Calculated properties

* IrIn₃ (Pnma, No. 62), (110) face, 11.1 Å thick film: r²SCAN+SOC density of states within about 0.2 eV of the Fermi energy 0.375 states/eV per atom